Computed values

crystal & space group & system & method & avg. distance from Se to its 2 NNs [Å] & avg. distance from Te to its 2 NNs [Å] \\
\hline
Cs2AuCuTeSe & Cm, #8 & periodic 1/1 multilayer & hybrid DFT (HSE06) & 2.375 & 2.537 \\